First-principles data

4H-silicon carbide in #186, N–Be defect pair (N_C–Be_Si), 4H polytype, charge 0, spin 1/2, on the hexagonal site of C and the hexagonal site of Si, about Cs symmetry, nucleus: C with 4 Si at 1.89 to 1.91 Å, 2.98 Å from the atom with the most spin, mean of 2 alike by HSE06 hybrid DFT → principal ¹³C hyperfine value (smallest in size) 4.81 MHz, principal ¹³C hyperfine value (middle in size) 5.04 MHz, principal ¹³C hyperfine value (largest in size) 23.8 MHz, core-polarization part of the isotropic ¹³C hyperfine coupling -6.90 MHz